Simulation summary

O<sub>4</sub>PbTl<sub>2</sub> [Pnma, No. 62] by hybrid DFT (HSE06) → calculated band gap 2.16 eV
Zr3Fe4Si4 [Immm], element: Fe, temperature: 1400, vacancies: 2 by PET-OMat, by classical dynamics (remark: an upper limit) → log10 of Fe's tracer diffusion coefficient (or its upper limit) at 1400 K with 2% of its sites empty, in dynamics under a universal potential -8.06 cm²/s
MnNi<sub>2</sub>Te<sub>3</sub> [Pmmn, No. 59] by r2SCAN+rVV10 → net moment 0.00 μB per atom
Ba3Ga3TaSi2O14 [P321] by DFT (r2SCAN) → density 5.48 g/cm³, energy above competing phases -23 meV/atom, cohesive energy 6.03 eV/atom
Mg<sub>2</sub>O<sub>8</sub>Sn<sub>3</sub> [P6<sub>3</sub>mc, No. 186] by hybrid DFT (HSE06) → calculated least direct gap 4.02 eV, calculated band gap with spin-orbit coupling 4.02 eV
Zr3AgN [Cmcm], (010) surface by DFT (r2SCAN) → work function 3.93 eV
Br<sub>4</sub>ClNb [P-1, No. 2] by r2SCAN+rVV10 → bulk modulus 13 GPa
Li2GeVO5 [P4/nmm], neutral O vacancy by r2SCAN+U → change of the net moment by a vacancy 0.00 μB